Calculated properties

- InAlAsSb (space group Pmm2): PET-OMat-S (machine-learned potential) average volume per atom 29.7 A^3/atom
- Nb<sub>3</sub>WS<sub>4</sub>Se<sub>4</sub> (space group Cm, monoclinic): PBE+D3(BJ) (remark: doubtful) near-Fermi-level density of states (DOS, window half-width ≈ 0.4 eV) 0.596 states/eV per atom
- Hf<sub>3</sub>TiC<sub>4</sub> (space group Cmmm, orthorhombic): DFT-PBE a-axis length 6.485 Å, cell length b 9.171 Å, cell length c 3.248 Å
- 1T-SnSSe, 2D sheet, thickness of 5 layers: revPBE+D3(BJ) (remark: doubtful) electron affinity 4.89 eV
- Sc<sub>3</sub>In<sub>2</sub>N<sub>5</sub> (space group C2/m, monoclinic): DFT-PBE (remark: doubtful: it includes the strain energy of another functional's geometry) enthalpy of formation -1.02 eV/atom
- InAlN<sub>2</sub> (space group P3m1, trigonal), (11-20) facet, 8.3 Å slab: revPBE+D3(BJ) (remark: doubtful: it includes the strain energy of another functional's geometry) specific surface energy 1.75 J m-2
- ScInN2 (space group Pmm2), neutral Sc-on-In antisite (site 1 of 3), 24-atom cell: DFT (r2SCAN) theoretical maximum bandgap in the neighbourhood of the Fermi energy 1.696 eV, theoretical highest occupied to lowest unoccupied eigenvalue gap 1.696 eV
- ScGaAl<sub>2</sub>O<sub>6</sub> (space group R3, rhombohedral): DFT (r2SCAN) single-crystal elastic constant C44 102.5 GPa, polycrystalline Poisson's ratio ν (Hill average) 0.286, isotropic aggregate V<sub>P</sub> 9.002 km s⁻¹, transverse elastic wave velocity in the polycrystal 4.928 km s⁻¹, θ<sub>D</sub> from the mean sound velocity 771.3 K